HSE06 hybrid DFT run on interstitial O near the interface of monoclinic ZrO2(001) on amorphous SiO2, 3.6 Å into the monoclinic ZrO2 from interface 1, bonded to 1 O + 3 Zr at charge +2, bonded to 3 Zr at charge -2 (remark: one site in one model; a metastable level; the defect moves or rebonds away from this site; its depth differs with its charge; this method missed its lab check) finished: defect level (0/-1) above EV of a-SiO2 = 3.28 eV, (0/-1) charge transition level below the CBM of amorphous SiO2 = 4.19 eV
ωB97M-V//r2SCAN+rVV10 run on CHF3 adsorbed on α-cristobalite SiO2(101) with 4.9 F per nm², coverage 0.61 per nm², intact (remark: not checked against measurements) finished: adsorption energy (negative if bound) = -0.26 eV
r2SCAN+rVV10 run on pristine Mo(110), gain peak (mostly the scissor of CH2 bonded to C and two Mo) in the infrared difference spectrum (after less before, reacting groups only, field normal to the surface, 20 cm-1 line width) of the step Et* → CH2=CH2* + H* (earlier: Et is adsorbed alone), cell area 1.1 nm² (remark: not checked against measurements; the product may have lower forms) finished: increase in infrared intensity per cell (equivalent single line of the same height) = 2.0 km/mol
RPBE//rev-vdW-DF2 run on the reaction Ru(cyclo[CH2CHCHCHCHCH])* → Ru* + cyclo[CH2CHCHCHCHCH]* on Ru(10-15) precovered with 11.8 O per nm², 1.35 nm² cell (remark: the layer rearranges into a higher form than its reference, and a lower one may exist; the barrier may be too high, as the path starts above the reactants' lowest state; the search may have missed a lower arrangement of the layer; a lower path may have been missed; only an estimate, as no saddle converged) finished: activation energy from the adsorbed reactant = 1.43 eV
LC-ωPBE-D3(BJ)/SMD//B3LYP-D4 run on breaking of the Si-N bond in a cluster model of SiCN, SiF3-N(CH3)2, on reaction with HF in the aqueous phase, 1 M etchant, 3 more waters treated explicitly, associative channel (remark: this method missed its lab check) finished: relative free energy of the product complex (PC) at 25 °C, with the sum of the isolated reactants set to zero = -116.8 kJ/mol
r2SCAN molecular dynamics run on (111) surface of aluminum, initially bare, with 4.8 bromine atoms added per square nanometer, recoil ejection of Br from the surface, outermost Br atom with 1 Br-Al bond to the surface, 3.912 eV recoil along the outward surface normal, 0.83 nm² cell, 0 K, single trajectory finished: polar emission angle of Br3Al on clearing the surface = 32 deg, lateral kinetic energy of Br3Al as it clears the surface = 0.10 eV, rovibrational kinetic energy of Br3Al as it clears the surface = 1.54 eV, lattice kinetic energy as the departing Br3Al clears the slab = 0.58 eV, maximum substrate atom displacement at the moment of Br3Al escape = 0.37 Å
HSE06 hybrid DFT run on monoclinic HfO2 in P2_1/c, #14, (W_Hf + v_O) complex, charge -1, spin 3/2, on the O site with 3 Hf at a mean 2.08 Å, about C1 symmetry, nucleus: Hf with 6 O at 2.04 to 2.25 Å, 2.95 Å from the atom with the most spin finished: Voronoi spin population of the atom = 0.049 electrons, atomic s spin population ρs (PAW sphere) = -0.001 electrons, l = 1 component of the spin population in the atom's PAW sphere = 0.001 electrons, d-orbital spin population in the atom's PAW sphere = 0.041 electrons
DD-RSH-CAM run on cubic La2O3 in Ia-3, #206, N_i center finished: r_min(N–O), charge state q = +3 = 1.23 Å, r_min(N–O), charge state q = +2 = 1.32 Å, r_min(N–O), charge state q = 0 = 1.33 Å, r_min(N–O), charge state q = -1 = 1.45 Å, r_min(N–La), charge state q = -3 = 2.30 Å
ωB97M-V/SMD//B3LYP-D4 run on the second transition state in the aqueous oxidation of the Si-P bond of SiH2(OH)-PH2 (a cluster model of phosphorus-doped silicon) by peracetic acid with HF, 3 further explicit waters, etchant at 1 mol/L, its parts already together, multistep oxidation; at this point: P-O forms, Si-P breaks, O-O breaks and 2 H transfers finished: Si-P WBO (bond to leaving group) = 0.77, IAO net charge q(Si) of the central atom = 1.06 e, IAO charge on the leaving P = -0.21 e
r2SCAN+rVV10 run on B substituting for Si at the coincidence interface of Pnma NiSi(010) with two sheets of graphene, substituting on the most compressed Si site, one solute atom per 1.13 nm², matched at 4:21 surface cells, rotated by 12.6°, graphene strained by 2.4% and 1% (remark: not checked against measurements; an idealized interface, with no sites tried inside the graphene) finished: energy of the segregated solute minus that of the solute on a substitutional site in bulk NiSi = -0.24 eV
DFT (PBEsol) run on Ca and Hf co-doped wurtzite AlN (16.7% and 16.7% of cation sites, respectively), (0001)-oriented film at +2% biaxial strain, single Al32Ca8Hf8N48 special quasirandom structure, lowest unconstrained polarization-switching path found for 48 formula units (remark: not checked against measurements) finished: polarisation switching barrier = 37.9 meV per formula unit
r2SCAN with HSE06 band edges + a polaron self-interaction correction run on Aurivillius-phase SrBi2Ta2O9 in Cmc21, Li on Sr's site (remark: a charge may not be stable; this method missed its lab check on levels) finished: E_ZPL (electron capture, initial charge 0) = 2.93 eV, relaxation energy for electron capture in charge state 0 = 1.26 eV, mean phonon energy ħω for electron capture at q = 0 = 52 meV, lower bound on the Huang–Rhys factor S for electron capture in charge state 0 = 24.0, classical nonradiative multiphonon (NMP) barrier for electron capture in charge state 0 = 0.56 eV, emission linewidth at room temperature for electron capture by the 0 charge state = 0.69 eV
optB86b-vdW on r2SCAN geometries run on Ta2AlC in P6_3/mmc, #194, gold diffusion via vacancies, replacing aluminum, with an aluminum-site vacancy as its partner (remark: not checked against measurements; activation energies built on it missed their lab check) finished: Em in the (001) plane = 0.62 eV, energy of the highest solute–vacancy exchange transition state above the lowest-energy solute–vacancy pair = 0.47 eV
rev-vdW-DF2 run on adsorbate-free Si0.5Ge0.5(001)-2×1, band of the symmetric C-H stretch of CH3 bonded to Si (one mode per cell) at the reacting site after the step SiH3CH3(g) → SiH2CH3* + H* (at the two atoms of one dimer (bare Si and bare Si)), cell area 2.5 nm² (remark: the product may have lower forms) finished: band position (harmonic approximation) = 2935 cm⁻¹
LC-ωPBE-D3(BJ)/SMD//B3LYP-D4 run on aqueous cleavage of the Si-O bond of SiF-O at a corner of the cube Si8O12, whose other corners bear H (a cluster model of SiO2) by HF2⁻, 1 M etchant, 3 more waters treated explicitly, associative channel (remark: this method missed its lab check; in ωB97M-V/SMD it lies below a neighboring minimum, so is no barrier from that side) finished: G_rel of the 3rd TS (H transfer, T = 25 °C, zero at separated reactants) = 33.8 kJ/mol
LAK on r2SCAN geometries run on amorphous In-Ga mixed oxide with a molar In-to-Ga ratio of 1:2, O atom (bonded to 1 In and 2 Ga; 3.51 Å from the defect) (the lower in coupling of 2 such) at an O vacancy (charge +2; the missing O was bonded to 2 In and 1 Ga; nearest metals In at 1.6 Å, Ga at 2.6 Å, In at 2.6 Å, Ga at 3.1 Å and Ga at 3.6 Å) (remark: such values missed their lab check; a learned potential made the glass; includes a lasting rearrangement of the glass) finished: NQCC C_Q for ¹⁷O = 4.03 MHz